First-principles data

| Compound | Functional | Remark | Theoretical electronic gap counting tail states [eV] |
|---|---|---|---|
| glassy Al₀.₄₇Mg₀.₂₉Ta₀.₂₄O₁.₅₉₅ | hybrid DFT (HSE06) | a learned potential made the glass | 5.29 |
| glassy SiLaOxNy (Si:La = 80:20, O:N = 84:16) | DFT (r2SCAN) | a learned potential made the glass | 3.68 |
| glassy YSiAlOxNy (Y:Si:Al = 36:35:29, O:N = 80:20) | DFT (r2SCAN) | a learned potential made the glass | 3.38 |
| glassy Mg₀.₆₁Al₀.₃₉O₁.₁₉₅ | hybrid DFT (HSE06) | a learned potential made the glass | 4.47 |
| glassy Mg₀.₃₆Si₀.₃Al₀.₂₉Ti₀.₀₅O₁.₄₉₅ | hybrid DFT (HSE06) | a learned potential made the glass | 5.02 |
| amorphous Al75La20Si5 oxide | hybrid DFT (HSE06) | a learned potential made the glass | 5.34 |
| glassy Al₀.₆₃Mg₀.₂₉Ta₀.₀₈O₁.₄₃₅ | hybrid DFT (HSE06) | a learned potential made the glass | 4.99 |
| glassy Si₀.₄₅Al₀.₃₅La₀.₂O₁.₇₂₅ | hybrid DFT (HSE06) | a learned potential made the glass | 5.68 |
| glassy LaSiOxNy (La:Si = 64:36, O:N = 70:30) | DFT (r2SCAN) | a learned potential made the glass | 3.04 |
| glassy Al₀.₇₄Mg₀.₂₆O₁.₃₇ | hybrid DFT (HSE06) | a learned potential made the glass | 5.03 |
| glassy Si₀.₅₉Al₀.₂₉Y₀.₁₂O₁.₇₉₅ | hybrid DFT (HSE06) | a learned potential made the glass | 5.47 |
| amorphous Si35Mg29Ta24Al12 oxide | hybrid DFT (HSE06) | a learned potential made the glass | 5.28 |